First-principles data

With PBEsol, we obtain for the (11-20) surface of InGaAlAs3 (space group P3m1) (8.2 Å film) an electron affinity of 4.07 eV.
With PBE, we obtain for the (110) face of rock-salt CsCl (space group Fm$\bar{3}$m) (t$_{film}$ = 12.5 Å) an electron affinity of 1.32 eV.
With LDA, we obtain for a slab cut parallel to the (001) plane of NaAsF$_6$ (slab thickness of about 8 Å, indexed in the ordered cell, F atoms nearest the surface replaced with Br) an electron affinity of 4.85 eV.
With PBE, we obtain for the (100) face of MgCaH$_4$ (space group P2$_1$/m) (t$_{film}$ = 5.8 Å) an electron affinity of 2.88 eV.
With PBEsol, we obtain for the (010) surface of GeSi2N4 (space group P21/m) (7.5 Å film) an electron affinity of 4.92 eV.
Calculations on the (100) surface of Cs3BrI2 (space group Cmmm) (9.4 Å film) with PBE0@PBE yield an electron affinity of 0.89 eV.
With HSE06, we obtain for a sheet of beta-GaSe (space group P63/mmc) (1 layer) an electron affinity of 3.39 eV. As measured, GaSe (phase not stated) has an electron affinity of 3.35 eV.
With PBEsol+D3, we obtain for the (11-20) surface of InGaP2 (space group P3m1) (4.0 Å film) an electron affinity of 3.82 eV.
Calculations on an isolated sheet of In$_4$TeS$_3$ with HSE06@PBE (remark: doubtful) yield an electron affinity of 3.45 eV.
With vdW-DF, we obtain for the (11-20) surface of AlBN2 (space group P3m1) (7.2 Å film) an electron affinity of 2.57 eV.
With HSE06@PBE, we obtain for the (10$\bar{1}$0) face of 2H-SiC (H-passivated thin film, t = 16.0 Å) an electron affinity of 2.03 eV.
With HSE03, we obtain for a sheet of SnSSe (space group P3m1) (2 layers) (remark: doubtful) an electron affinity of 5.42 eV.
Calculations on the (11$\bar{2}$0) face of In$_4$NP$_3$ (space group R3m) (t$_{film}$ = 6.1 Å) with PBEsol yield an electron affinity of 4.39 eV.
Calculations on the (11$\bar{2}$0) face of GaInPAs (space group R3m) (t$_{film}$ = 6.1 Å) with LDA yield an electron affinity of 5.04 eV.
Calculations on an isolated sheet of Re$_3$Se$_4$Cl (space group P$\bar{1}$) (1 ML) with optB88-vdW yield an electron affinity of 5.22 eV.
With HSE03, we obtain for an isolated sheet of ScCl$_3$ an electron affinity of 3.79 eV.